According to r2SCAN+rVV10, tetragonal (P42/nmc) Hf0.5Zr0.5O2 with Mg on 3.12% of the cation sites and compensating vacancies on 1.56% of the O sites (clamped to the polar phase's (111) plane at -3% biaxial strain, in its own lowest orientation, one quasi-random Zr16Hf15MgO63 cell) (remark: the tetragonal cell is distorted, and is tetragonal only on average) has an average Born effective charge of Mg of 2.28 e, an average Born effective charge of Hf of 5.06 e, an average Born effective charge of Zr of 5.22 e and an average Born effective charge of O of -2.57 e.
At the r2SCAN+rVV10 level, P21/c ZrO<sub>2</sub> with 3.12% of the cations replaced by Mg, charge-balanced by O vacancies at 1.56% site concentration (coherent with the (001) plane of the polar phase at +3% biaxial strain, in its own most stable orientation, one SQS supercell (Zr<sub>31</sub>MgO<sub>63</sub>)) shows an average Born effective charge of Mg of 2.28 e, an average Born effective charge of Zr of 5.25 e and an average Born effective charge of O of -2.62 e.
According to r2SCAN+rVV10, tetragonal (P42/nmc) HfO<sub>2</sub>:Mg with Mg at a cation-site fraction of 3.12% and compensating V_O at an O-site fraction of 1.56% (coherent with the (001) plane of the polar phase at 0% biaxial strain, in its own most stable orientation, one SQS supercell (Hf<sub>31</sub>MgO<sub>63</sub>)) (remark: the tetragonal cell is distorted, and is tetragonal only on average; the atoms moved further after the cell was relaxed, which leaves some stress) has an average Born effective charge of Mg of 2.26 e, an average Born effective charge of Hf of 5.18 e and an average Born effective charge of O of -2.59 e.
At the r2SCAN+rVV10 level, polar orthorhombic (Pca21) ZrO2 with Mg on 6.25% of the cation sites and compensating vacancies on 3.12% of the O sites (stress-free, one quasi-random Zr30Mg2O62 cell) shows an average Born effective charge of Mg of 2.29 e, an average Born effective charge of Zr of 5.30 e and an average Born effective charge of O of -2.64 e.
According to r2SCAN+rVV10, tetragonal (P42/nmc) HfO2 with Mg on 6.25% of the cation sites and compensating vacancies on 3.12% of the O sites (clamped to the polar phase's (001) plane at +2% biaxial strain, in its own lowest orientation, one quasi-random Hf30Mg2O62 cell) (remark: the tetragonal cell is distorted, and is tetragonal only on average) has an average Born effective charge of Mg of 2.26 e, an average Born effective charge of Hf of 5.12 e and an average Born effective charge of O of -2.55 e.
At the r2SCAN+rVV10 level, magnesium-doped Hf<sub>0.5</sub>Zr<sub>0.5</sub>O<sub>2</sub> in the polar Pca2_1 phase, Mg on 6.25% of cation sites with compensating V_O on 3.12% of O sites ((001) film, -2% epitaxial strain, one Hf<sub>15</sub>Zr<sub>15</sub>Mg<sub>2</sub>O<sub>62</sub> SQS supercell) shows an average Born effective charge of Mg of 2.27 e, an average Born effective charge of Hf of 5.17 e, an average Born effective charge of Zr of 5.30 e and an average Born effective charge of O of -2.61 e.